Simulation summary

When interstitial O in zinc-blende GaP (space group F-43m) (neutral, 1e20 defects/cm³) is calculated with HSE06 (partly with r2SCAN force constants) + T-matrix and Boltzmann transport (remark: the same calculation in r2SCAN missed its lab check; rough, as an atom is too loosely held to be harmonic), the lattice thermal conductivity at 300 K with defect scattering from force-constant changes only (defect mass neglected) is 52.3 W/m·K.

When the elementary step CHCCH* → CHC* + CH* on the Ni/Si termination of NiSi(111) in the presence of 10.4 preadsorbed Si atoms/nm² (1.16 nm² cell) is calculated with optB88-vdW//rev-vdW-DF2 (remark: the same calculation in rev-vdW-DF2 missed its lab check on clean surfaces' barriers; the surface itself rearranges), the barrier height from the adsorbed reactant to the transition state is 2.31 eV, the reverse Ea relative to isolated adsorbed products is 2.38 eV and the ΔΔE_TS (covered − clean, each vs. gas phase) is 0.38 eV.

We ran r²SCAN on CsCl-type ScAl(110) with one adsorbed H atom per cell (128 Å² surface cell) (remark: not checked against measurements; the bare face reconstructs in this cell) and found that its fraction of reflected electrons with conserved in-plane wavevector is 0.90 and its interband reflection probability of electrons is 0.04.

When thermal ALD of IrAl on Al/Ir-terminated IrAl(110) from IrCl(CO)3, then Al(CH3)3 (doses: 10 Pa for 2 s then 100 Pa for 10 s, with 5 s purges) is calculated with a mean-field microkinetic model on rev-vdW-DF2 (worse than guessing on published processes) (remark: this model missed its lab check; growth from the precursor alone may be false; the model has no sink for the precursor's carbon, so any that stays limits growth; saturation is unsure, as dense layers rebuild the surface; no growth of IrAl, with solid C favoured; that may be false, as this functional puts deposition too far uphill), the net Al deposition per ALD cycle at 200 °C is 0.00 atoms/nm² and the net Ir deposition per ALD cycle at 200 °C is 0.00 atoms/nm².

When aluminum (space group Fm-3m, cubic) (in tension along [111], other stresses relaxed) is calculated with r²SCAN, the dilatation at 15% applied strain in tension is 9.3 %.

We ran HSE06 on r2SCAN geometries on an O atom (bonded to 1 In and 2 Zn; 3.24 Å from the defect) at an O vacancy holding one H (charge +1; as H on metal; the missing O was bonded to 1 Ga and 2 Zn; nearest metals Ga at 1.8 Å, Zn at 1.9 Å, Zn at 2.3 Å, Zn at 2.6 Å and Ga at 3.3 Å) in amorphous 1:3:6 indium-gallium-zinc oxide (remark: such values missed their lab check; a learned potential made the glass) and found that its ¹⁷O quadrupole coupling C_Q (eQV_zz/h) is 4.22 MHz.

When Ga-substituted h-BN monolayer with an adjacent V_N, Ga on the B sublattice, free-standing is calculated with rev-vdW-DF2 (remark: not checked against measurements), the formation energy when neutral (from solid Ga, α-B and N2 gas) is 8.18 eV.

When an O atom (in ClMoO2; bonded to Mo) of the adsorbed product of the step MoO2Cl2 → MoO2Cl* + Cl* on pristine p(2×2)-reconstructed Si(100) with buckled dimers (coverage 0.85 per nm²) is calculated with r2SCAN on r2SCAN+rVV10 geometries (remark: the product may have lower forms), the Bader charge on O in the ground state is -0.76 e.

We ran LC-ωPBE-D3(BJ)/SMD//B3LYP-D4 with no outer waters on the aqueous equilibrium [Cu(CN)3]²⁻ + CN⁻ ⇌ [Cu(CN)4]³⁻ (ligand, in any protonation state: cyanide) (remark: the same calculation in ωB97M-V/SMD missed its lab check; the method's mean absolute error on like measurements is 8.8 log units) and found that its log K for binding at 25 °C is 1.7.

When Si3H8* → SiH3SiHSiH3* + H* on Si-terminated tetragonal MoSi2(112) with 16.9 preadsorbed Si atoms/nm² (1.24 nm² cell) is calculated with RPBE//rev-vdW-DF2 (remark: the surface itself rearranges; the layer rearranges into a lower form than its reference; the layer has a lower arrangement that the search missed; counts from the reactant's rearranged layer; the reactant is unbound in this method, so this means little), the barrier height from the adsorbed reactant to the transition state is 0.55 eV.

We ran HSE06 on r2SCAN geometries on an In atom (bonded to 5 O; to 6 O without the defect; 2.48 Å from the defect) at an O vacancy (charge +2; the missing O was bonded to 3 In and 1 Zn; nearest metals In at 2.4 Å, In at 2.5 Å, In at 2.6 Å, Zn at 2.8 Å and In at 3.5 Å) in amorphous In-Ga-Zn oxide (In:Ga:Zn = 3:1:2) (remark: such values missed their lab check, which had only other elements; a learned potential made the glass) and found that its ¹¹⁵In nuclear quadrupole coupling constant (C_Q) is -140 MHz.

We ran ωB97M-V//ωB97X-D3(BJ) on the gas-phase dissociation HNMe2⁺ → NHMe + CH3⁺ (parent molecule: dimethylamine) (remark: not checked against measurements) and found that its E_diss at 0 K is 4.98 eV.